{"formula": "Al₇BN₈", "sg": "Cm, no. 8", "case": "interstitial Pt atom (Ptᵢ), chemically ordered alloy", "xc": "DD-RSH-CAM", "remark": "a lower state may be missing; spin-orbit coupling matters here, and is left out; less sure for a partly filled d or f shell; this method missed its lab check", "transition level (4+/2+) above Ev [eV]": 1.09, "transition level (4+/2+) below Ec [eV]": 4.81, "double donor level (2+/+) above Ev [eV]": 1.24, "double donor level (2+/+) below Ec [eV]": 4.66, "donor level (+/0) above Ev [eV]": 1.91, "donor level (+/0) below Ec [eV]": 3.98}
{"formula": "cristobalite-like germanium diselenide", "sg": "I4̄2d, no. 122", "case": "Cr replacing Ge (Cr_Ge)", "xc": "r2SCAN+rVV10 with HSE06 band edges", "remark": "less sure for a partly filled d or f shell; a charge may not be stable; this method missed its lab check", "double acceptor level (-/2-) above Ev [eV]": 2.07, "double acceptor level (-/2-) below Ec [eV]": 0.31, "triple acceptor level (2-/3-) above Ev [eV]": 2.09, "triple acceptor level (2-/3-) below Ec [eV]": 0.28}